Simulation summary

DFT (PBEsol) run on ZrV3O8 (C2/m), uniaxial strain ε = -3% along [010] finished: net magnetization = 0.25 μB per atom
DFT (r2SCAN) run on Co2Ni2Al3 (R-3m) finished: net magnetization = 0.54 μB per atom
DFT (PBE) run on Zr3MnNi2Ge6 (Immm) finished: net magnetization = 0.00 μB per atom
DFT (LDA) run on CuMn2BiTe4 (Cm) finished: net magnetization = 1.25 μB per atom
DFT (PBEsol) run on Fe3Co2Cu7 (P-4m2), external pressure of 4 GPa finished: net magnetization = 0.94 μB per atom
DFT (PBE) run on PdFe2 (Fmmm) finished: net magnetization = 1.94 μB per atom
DFT (PBEsol) run on YCo5 (P6/mmm), -2.25% uniaxial strain along [0001], other dimensions held finished: net magnetization = 1.13 μB per atom [measured: unstrained YCo5 (P6/mmm): saturation moment per atom = 1.35 μB]
WC run on VSSe, sheet finished: net magnetization = 0.16 μB per atom
PBE+rVV10L run on Mn3Ge (Pm-3m) (remark: doubtful) finished: net magnetization = 1.27 μB per atom [measured: Mn3Ge (D0_22, I4/mmm): saturation moment per atom = 0.23 μB (298 K, composition Mn3.4Ge)]
DFT (PBE) run on Nb3Co3Ge2Si (P-62m) finished: net magnetization = 0.18 μB per atom
LAK run on BiFeO3 (bismuth ferrite) (R3c) (remark: not the ground state) finished: net magnetization = 1.00 μB per atom [measured: BiFeO3 (perovskite): saturation moment per atom = 0.01 μB (in a saturating field, 5 K, weak ferromagnetism of canted antiferromagnet, epitaxial film, SQUID magnetometry)]
DFT (LDA) run on VNbSe4 (P-6m2), (0001)-plane biaxial strain: +1.6%, cell clamped out of plane finished: net magnetization = 0.14 μB per atom
DFT (LDA) run on BaMnSb2 (I4/mmm), +3% (001) biaxial strain finished: net magnetization = 0.00 μB per atom
DFT (PBEsol) run on Li4TaCo3O8 (R-3m) (remark: doubtful) finished: net magnetization = 0.62 μB per atom
DFT (PBEsol) run on FeMn (Pm-3m), external pressure of 10 GPa finished: net magnetization = 1.50 μB per atom
DFT (r2SCAN) run on Ca3Ru2O7 (I4/mmm) finished: net magnetization = 0.34 μB per atom
hybrid DFT (HSE06) run on FePb2TaO6 (Fm-3m), uniaxial strain ε = -3% along [001] (remark: not the ground state) finished: net magnetization = 0.50 μB per atom
LDA (VWN) run on Bi2MnGeTe5 (P3m1) finished: net magnetization = 0.56 μB per atom
DFT (LDA) run on Mn2Al2PbSi (P4mm), opposite spins on successive (110) layers finished: net magnetization = 0.01 μB per atom
LDA+U run on K2MgCrF6 (I4/mmm), external pressure of 10 GPa finished: net magnetization = 0.40 μB per atom
DFT (LDA) run on Fe4Co3Pd (Im-3m), +1.2% shear strain between [001] and [110] finished: net magnetization = 2.06 μB per atom
SCAN run on VRh2Sn (I4/mmm), +1% (001) biaxial strain finished: net magnetization = 0.46 μB per atom
DFT (PBE) run on TaCo (Pm-3m) (remark: not the ground state) finished: net magnetization = 0.87 μB per atom
DFT (r2SCAN) run on Ba2PbMoO6 (P4/mmm) finished: net magnetization = 0.10 μB per atom